Simulation summary

r2SCAN+U predicts that Na$_2$MnU$_2$(C$_2$O$_4$)$_6$·4H$_2$O in P$\bar{1}$ has an effective mass of holes at 10° to the b-axis of 7.3 m₀ and an effective mass of holes at 10° to the bc-plane normal of 43 m₀.

r2SCAN+rVV10 predicts that TaCu3Po2Se2 in Cmm2 has a hole effective mass along the a axis of 0.27 m₀, a c-axis hole effective mass of 0.50 m₀ and an effective mass of holes in the b direction of 0.75 m₀.

r2SCAN+rVV10 gives Cs2BaPb2Se4 in C2/m an effective mass of holes in the b direction of 0.74 m₀, an effective mass of holes at 14° to the a-axis of 1.1 m₀ and a hole effective mass at 14° from the c* axis of 3.7 m₀.

r2SCAN+U predicts that NiMn$_4$O$_8$ in C2/m has a hole effective mass at 22° from the c* axis of 1.1 m₀, an effective mass of holes in the [10$\bar{1}$] direction of 4.3 m₀ and an effective mass of holes in the b direction of 5.4 m₀.

r2SCAN+rVV10 predicts that Cs$_2$LaYSe$_4$ in P$\bar{3}$m1 has a basal-plane hole effective mass of 0.85 m₀ and a c-axis hole effective mass of 10 m₀.

r2SCAN+U+rVV10 predicts that NiICl in C2/m has an effective mass of holes in the b direction of 0.27 m₀ and a c-axis hole effective mass of 11 m₀.

r2SCAN predicts that AgTeO$_2$(NO$_3$) in Pbcn has a hole effective mass along the a axis of 1.4 m₀ and a c-axis hole effective mass of 5.8 m₀.

r2SCAN gives Na$_4$Y$_3$InO$_8$ in R$\bar{3}$m a basal-plane hole effective mass of 4.0 m₀ and a c-axis hole effective mass of 6.6 m₀.